Simulation summary

Compound & Symmetry & Theory & Result \\
\hline
tetragonal BaPbSe$_{2}$ & P4/mmm, No. 123 & DFT-PBEsol & theoretical density 6.538 g/cm^3; nearest-neighbor distance averaged over all atoms 3.170 Å; average distance between Ba and its 6 nearest neighbours 3.172 Å; average distance between Pb and its 6 nearest neighbours 3.172 Å \\
tetragonal CuMo & P4/mmm, No. 123 & DFT-r2SCAN & theoretical density 9.762 g/cm^3; nearest-neighbor distance averaged over all atoms 2.572 Å; unit cell dimension a 2.572 Å; lattice parameter c 4.102 Å; ⟨d⟩ from the Mo site to its 12 NNs 2.685 Å \\